Simulation summary

CsYS₂ in R3̄m, No. 166 (gap: HSE06, wavelength: 589, thickness: 500) was studied in r2SCAN+rVV10 with independent particles and HSE06's gap, where absorption reaches 1 per μm (remark: by direct transitions alone, 0.62 eV above the indirect gap), where its photon energy at which absorption reaches 1 per μm equals 3.69 eV. wadsleyite (Mg₂SiO₄) in Imma, No. 74 (gap: HSE06, wavelength: 589, thickness: 500) was studied in r2SCAN with independent particles and HSE06's gap, where absorption reaches 1 per μm, where its photon energy at which absorption reaches 1 per μm equals 6.82 eV. TlZnScSe₃ in R3m, No. 160 (gap: HSE06, wavelength: 589, thickness: 500) was studied in r2SCAN with independent particles and HSE06's gap, where absorption reaches 1 per μm (remark: by direct transitions alone, 0.74 eV above the indirect gap), where its photon energy at which absorption reaches 1 per μm equals 2.31 eV. CsGa4O(OH)3F8 in Cm (gap: G0W0, wavelength: 589, thickness: 500) was studied in r2SCAN with independent particles and G0W0's gap, where absorption reaches 1 per μm (remark: by direct transitions alone, 0.54 eV above the indirect gap), where its photon energy at which absorption reaches 1 per μm equals 7.10 eV. Within r2SCAN+rVV10 with independent particles and HSE06's gap, where absorption reaches 1 per μm, Mg₅Cd₃Hf₄O₁₆ in C2, No. 5 (gap: HSE06, wavelength: 589, thickness: 500) is found to have a photon energy at which absorption reaches 1 per μm of 4.85 eV. K16PdTi15S40 in P1 (gap: own, wavelength: 589, thickness: 500) was studied in r2SCAN with independent particles and r2SCANh's gap, where absorption reaches 1 per μm, where its photon energy at which absorption reaches 1 per μm equals 1.37 eV. Within r2SCAN+rVV10 with independent particles and G0W0's gap, where absorption reaches 1 per μm, Ga₅O₆N in C2/m, No. 12 (gap: G0W0, wavelength: 589, thickness: 500) (remark: by direct transitions alone, 0.13 eV above the indirect gap) is found to have a photon energy at which absorption reaches 1 per μm of 4.41 eV. Ni₁₉FeO₂₀ in C2/c, No. 15 (gap: HSE06, wavelength: 589, thickness: 500) was studied in r2SCAN+U with independent particles and HSE06's gap, where absorption reaches 1 per μm (remark: 1.46 eV above the gap), where its photon energy at which absorption reaches 1 per μm equals 4.23 eV. Within r2SCAN with independent particles and HSE06's gap, where absorption reaches 1 per μm, Na3GaSiO5 in Pna21 (gap: HSE06, wavelength: 589, thickness: 500) is found to have a photon energy at which absorption reaches 1 per μm of 5.05 eV. Within r2SCAN with independent particles and HSE06's gap, where absorption reaches 1 per μm, Zn₄TiGe₂SiN₈ in P2, No. 3 (gap: HSE06, wavelength: 589, thickness: 500) (remark: by direct transitions alone, 0.30 eV above the indirect gap) is found to have a photon energy at which absorption reaches 1 per μm of 4.09 eV. CsKAgNbS₄ in C2/c, No. 15 (gap: HSE06, wavelength: 589, thickness: 500) was studied in r2SCAN with independent particles and HSE06's gap, where absorption reaches 1 per μm (remark: by direct transitions alone, 0.09 eV above the indirect gap), where its photon energy at which absorption reaches 1 per μm equals 3.23 eV.